Simulation summary

BaLaIn2 (P4/mmm) by r²SCAN (remark: metallic, and in good metals electrons carry most of the heat) → Pugh's ratio B/G 2.00, longitudinal wave speed cL 3.12 km/s, shear sound velocity 1.71 km/s, average sound velocity 1.91 km/s, characteristic Debye temperature Θ 174 K, minimum phonon thermal conductivity 0.34 W/m-K
YMg2Zn (Cmcm) by r²SCAN (remark: metallic, and in good metals electrons carry most of the heat) → Pugh's ratio B/G 1.92, longitudinal wave speed cL 4.91 km/s, shear sound velocity 2.72 km/s, average sound velocity 3.04 km/s, characteristic Debye temperature Θ 319 K, minimum phonon thermal conductivity 0.72 W/m-K
Cr5Se6S2 (P-3m1) by r²SCAN (remark: metallic, and in good metals electrons carry most of the heat) → Pugh's ratio B/G 1.53, longitudinal wave speed cL 4.54 km/s, shear sound velocity 2.69 km/s, average sound velocity 2.98 km/s, characteristic Debye temperature Θ 327 K, minimum phonon thermal conductivity 0.75 W/m-K
ZrZn2 (P63/mmc) by r²SCAN (remark: metallic, and in good metals electrons carry most of the heat) → Pugh's ratio B/G 1.46, longitudinal wave speed cL 5.52 km/s, shear sound velocity 3.30 km/s, average sound velocity 3.66 km/s, characteristic Debye temperature Θ 423 K, minimum phonon thermal conductivity 1.0 W/m-K; vs expt.: ZrZn2 (cubic Laves, MgCu2 type, Fd-3m): Debye temperature = 327 K (calorimetric, low-temperature heat capacity)